DFT results

| Formula | Space group | Case | Functional | Remark | Result |
|---|---|---|---|---|---|
| amorphous-like RuO<sub>2</sub> layer on Ru(0001) with 3.8 surface OH per nm² (modelling Ru's native oxide) | - | reaction O-H* + Ru(EtCp)2 → O-Ru(EtCp)* + EtCpH (Ru(EtCp)2 = bis(ethylcyclopentadienyl)ruthenium) at a full inhibitor layer of (dimethylamino)trimethylsilane (bound by SiMe3(NMe2) + H* → SiC3H9* + C2H7N; 2.5 per nm²), less one molecule per cell,, simulation cell cross-section 1.57 nm² | rev-vdW-DF2//r2SCAN+rVV10 | not checked against measurements; an unconfirmed saddle; its electronic state is in doubt; one patch of a glass that a learned potential made | transition-state level, with the zero of energy at the separated reactants 1.78 eV; activation energy E<sub>a</sub> referenced to the adsorbed state 2.54 eV; shift of the transition-state energy by the inhibitor, inhibited less uninhibited surface, each at its best site 1.32 eV |
| interstitial H near the interface of HfO2 on In-terminated InP(001) | - | 1.5 Å into the InP from interface 2, the lower cation-terminated (001) face of InP against HfO2, bonded to 1 P at charge +1, bonded to 1 P at charge -1, Fermi level at the VBM of InP, against H2 molecules | HISS | one site in one model; not checked against measurements | formation energy (q = +1) -1.38 eV; formation energy (q = -1) 2.47 eV |
| an O vacancy with added F near the interface of amorphous HfO2 on amorphous InGaZnO4 | - | 0.0 Å into the amorphous HfO2 from interface 1 | HISS | one site in one model; includes a wider rearrangement of the stack; a lower structure may be missing; not checked against measurements | detachment energy of fluorine as a free atom when the Fermi level lies at the valence band edge of amorphous InGaZnO<sub>4</sub> 1.30 eV; dissociation energy for release of a free F atom, E<sub>F</sub> at midgap of a-InGaZnO<sub>4</sub> 3.08 eV; E<sub>bind</sub> of F (isolated-atom reference, positive = stable against loss of the atom), E<sub>F</sub> at the amorphous InGaZnO<sub>4</sub> CBM 4.85 eV |
| gaseous InMe(nBu) | - | name: butyl(methyl)indium | binary-encounter-Bethe (BEB) theory on Hartree-Fock orbitals with an ωB97M-V threshold | not checked against measurements | electron collisional ionisation rate coefficient in a Maxwellian plasma with kT_e = 2 eV 1.1e-15 m³/s; electron collisional ionisation rate coefficient in a Maxwellian plasma with kT_e = 3 eV 5.9e-15 m³/s; electron collisional ionisation rate coefficient in a Maxwellian plasma with kT_e = 5 eV 2.9e-14 m³/s; electron collisional ionisation rate coefficient in a Maxwellian plasma with kT_e = 10 eV 1.3e-13 m³/s |
| baddeleyite-type HfO<sub>2</sub> | - | silicon–nitrogen defect pair (Si<sub>Hf</sub>–N<sub>O</sub>), charge -1, on the O site with 4 Hf at 2.14 to 2.25 Å, atom: Si with 3 O at 1.66 to 1.70 Å and 1 N at 1.76 Å, part of the defect | PBEsol ΔSCF on r2SCAN geometries | such values missed their lab check; the frozen core may make Si's shifts 10 to 20% too large | Si 2p core-level binding energy shift relative to substitutional Si on the Hf site in charge state 0 -0.82 eV |
| dipolar dissociation (DD) channel e⁻ + MgHCl → Cl⁻ + [MgH]⁺ + e⁻ (gas phase) | - | - | PBE0-D3(BJ)//ωB97X-D3(BJ) | not checked against measurements | 0 K thermochemical threshold energy 8.29 eV |
| isolated Ga⁰–As⁰ atom pair | - | lowest-energy state found, classical scattering from the repulsive branch, Ga incident on As at rest, as a function of laboratory energy | scalar-relativistic r2SCAN | not checked against measurements | stopping cross section due to elastic nuclear collisions at 193 eV 354 eV Å²; stopping cross section due to elastic nuclear collisions at 579 eV 677 eV Å²; stopping cross section due to elastic nuclear collisions at 1931 eV 1280 eV Å²; stopping cross section due to elastic nuclear collisions at 5792 eV 1960 eV Å² |
| Cu | Fm-3m | Cl_Cu–F_Cu defect pair, 108-site supercell, 2.67 Å apart, on lattice sites 2.53 Å apart, sharing no host neighbours | PBEsol on rescaled r2SCAN geometries | the same calculation in r2SCAN missed its lab check on indium's pairs in Cu and Ag | binding energy (positive for attraction) 0.718 eV |
| amorphous In-Ga-Zn oxide (In:Ga:Zn = 2:1:1) | - | O atom (bonded to 1 In, 1 Ga and 2 Zn; 2.70 Å from the defect) at interstitial H (charge -1; as a hydroxyl; nearest metals Ga at 2.3 Å, Ga at 2.4 Å, Zn at 2.6 Å, Zn at 2.6 Å and Zn at 2.6 Å) | r2SCAN | not checked against measurements; a learned potential made the glass; it may ionize in a larger cell; metals trap two of the electrons, and in HSE06 such forms are almost never as stable as charge +1; without the cell's charged background, about 0.2 eV higher per unit of positive charge; with the core hole its sign may differ | O 1s binding energy shift in the initial-state approximation, relative to the O mean in the pristine film -0.17 eV; initial-state O 1s core-level binding energy shift relative to the same atom in the defect-free structure -0.51 eV |
| gas-phase reaction WO<sub>2</sub>H⁻ → W(O)H⁻ + O | - | - | ωB97M-V//ωB97X-D3(BJ) | not checked against measurements; a ground state's spin is unsure; spin-contaminated | dissociation energy at 0 K 7.94 eV |
| reaction Ir(MeCp)(cod)* → Ir(cyclo[C(CH2)CHCHCHCH])(cod)* + H* on Ir(111) precovered with 1.2 (MeCp) per nm² | - | 1.61 nm² cell, cod: 1,5-cyclooctadiene | optB88-vdW//rev-vdW-DF2 | the same calculation in rev-vdW-DF2 missed its lab check on clean surfaces' barriers | forward barrier E<sub>a</sub>,fwd, referenced to the adsorbed reactant 1.05 eV |
| α-cristobalite SiO<sub>2</sub>(101) with 4.9 single Si-OH groups per nm² | - | reaction O-SiMe3* + SiCl4 → O-SiCl3* + SiMe3Cl (inhibitor's displacement; following O-H* + SiMe3(NMe2) → O-SiMe3* + HNMe2; the grafted Si is bonded to one O of the surface), periodic surface cell, 1.63 nm² | r2SCAN+rVV10 | - | QTAIM (Bader) charge of the reacting O atom at the transition state -1.66 e; QTAIM (Bader) charge of the reacting Cl atom at the transition state -0.74 e |
| Si<sub>3</sub>N<sub>4</sub> | - | N primary knock-on atom (PKA), β-Si<sub>3</sub>N<sub>4</sub>, PKA on a threefold axis and bonded to 3 Si, 182-atom supercell, 0 K, recoil away from one neighbor and ~3° off that bond axis, 58° from the direction to a bonded neighbor, 92° from the c axis, impact parameter 1.2 Å with the N atom 2.5 Å ahead, single trajectory, PKA energy 17.2 eV | r2SCAN molecular dynamics | - | primary knock-on atom (PKA) kinetic energy E<sub>k</sub> at a simulation time of 292.62 fs 0.00 eV |
| the reaction NH2* → NH* + H* on Ru(0001) precovered with 5.9 NH per nm² | - | 1.02 nm² cell | rev-vdW-DF2 | counts from the reactant's rearranged layer | breaking N-H bond distance at the TS 1.45 Å; magnitude of the imaginary frequency at the transition state in the rigid-slab approximation 1113 cm^-1; net Bader charge on the adsorbate in the activated complex -0.53 e; ZPE(TS) − ZPE(reactant state) -0.18 eV |
| the reaction Mo(PhEt)2* + O* → Mo(cyclo[C(CHCH3)CHCHCHCHCH])(PhEt)* + OH* on Mo(111) | - | PhEt: ethylbenzene | harmonic transition-state theory on optB88-vdW//rev-vdW-DF2 | the same calculation in rev-vdW-DF2 missed its lab check on barriers; a lower minimum lies just before the saddle | base-10 logarithm of the per-site forward rate constant in s⁻¹ at 200 °C and unit coverages 9.9; base-10 logarithm of the per-site forward rate constant in s⁻¹ at 300 °C and unit coverages 10.3; base-10 logarithm of the per-site forward rate constant in s⁻¹ at 400 °C and unit coverages 10.5 |
| Pca2_1 ZrO<sub>2</sub>:(Al,Si) with 6.25% Al and 3.12% Si on the cation sublattice and 1.56% charge-compensating V_O on the O sublattice | - | no applied stress, one SQS realization with cell contents Zr<sub>29</sub>Al<sub>2</sub>SiO<sub>63</sub> | PBEsol | the polar phase is strongly distorted | mean static k value at fixed strain 31.9; long-axis (a) static dielectric constant, strain-clamped 21.6; static dielectric constant along b at fixed strain 30.8; κ along the polar axis c (static, fixed strain) 43.3 |
| missing N atom near the interface of a Si<sub>4</sub>O<sub>5</sub>N<sub>2</sub> film on Si(001) | - | a-Si<sub>4</sub>O<sub>5</sub>N<sub>2</sub> side, 1.9 Å from interface 2, site with 3 Si nearest neighbors | HISS | one site in one model; one charge is only metastable; the defect moves or rebonds away from this site; a lower state of another sort isn't counted; the same calculation in HSE06 missed its lab check | trap energy E<sub>T</sub> − E<sub>V</sub> for the +1/0 transition, referenced to the Si valence band 2.12 eV |
| rutile SnO2 | - | stress-free, space group P42/mnm, the ideal rutile cell's axes a ≤ b | PBEsol | the same calculation in PBEsol on the r2SCAN+rVV10 structure missed its lab check; the gap is narrow, which makes responses unsure | ε<sub>∞</sub> along a 4.56; high-frequency dielectric constant along b 4.56; clamped-ion dielectric constant in the c direction 4.90 |
| HfZrO4 | Pc | Pt on Hf's site, net spin 1 μB at charge -1 and 0 μB at charge -2, in a metastable form at charge -2 | DD-r2SCAN | one vibration describes it poorly; such barriers missed their lab check, and real ones can be far lower | classical electron-capture energy barrier from the crossing of the configuration-coordinate curves, initial charge -1 0.44 eV; Marcus barrier for conduction-band electron capture by the -1 charge state 0.32 eV |
| gas-phase dissociation TaF4(NHtBu)⁺ → TaF3(NHtBu) + F⁺ | - | - | ωB97M-V//ωB97X-D3(BJ) | not checked against measurements; the ion is at best metastable | dissociation energy at 0 K 14.46 eV |
| amorphous Ga<sub>2</sub>O<sub>3</sub> with an O vacancy | - | 180-atom supercell, sample 8 | HISS + transition-state theory with r2SCAN prefactors | a learned potential made the glass; not checked against measurements; the highest saddle's energy is only estimated | log₁₀ D<sub>q</sub> (cm² s⁻¹), q = +2, at 100 °C -23.1; log₁₀ D<sub>q</sub> (cm² s⁻¹), q = +2, at 200 °C -18.6; log₁₀ D<sub>q</sub> (cm² s⁻¹), q = +2, at 300 °C -15.6; log₁₀ D<sub>q</sub> (cm² s⁻¹), q = +2, at 400 °C -13.5 |
| lead-doped tetragonal Hf<sub>0.5</sub>Zr<sub>0.5</sub>O<sub>2</sub> (space group P42/nmc) with Pb on 9.38% of its cation sites and compensating vacancies on 4.69% of its O sites | - | no applied stress, one SQS realization with cell contents Zr<sub>15</sub>Hf<sub>14</sub>Pb<sub>3</sub>O<sub>61</sub> | PBEsol | the same calculation in r2SCAN+rVV10 missed its lab check; the tetragonal cell is distorted, and is tetragonal only on average | mean static k value at fixed strain 30.2; lowest principal static dielectric constant at constant strain 26.1; intermediate principal component of the static permittivity tensor (clamped) 31.0; largest principal static relative permittivity ε^S 33.5 |
| bare (110) face of NiAl | - | surface Al atom (bonded to 6 Ni and 3 Al, and to F and S of the adsorbate; 0.1 Å above the adsorbate-free surface's top heavy atom) beside reacted SF4 (split into S (on Al and Ni), 2 × F (on Al and Ni) and 2 × F (on Al)), at a coverage of 1.08/nm² | r2SCAN on r2SCAN+rVV10 geometries | other products may be lower | ground-state Bader charge of Al 2.05 e; Bader charge of Al with the core hole (hole charge included) 0.97 e |
| individual Sb atom on a free-standing 1H-WSe<sub>2</sub> membrane with a single-atom W vacancy | - | at the site with the largest binding energy | r2SCAN+rVV10 | - | vertical displacement from the sheet midplane, upward positive 0.00 Å; Bader charge of Sb 1.06 e; m<sub>Hirshfeld</sub>(Sb) 0.00 Bohr magnetons; total magnetic moment 1 Bohr magnetons; closest Sb–Se distance 2.64 Å; closest Sb–W distance 3.16 Å |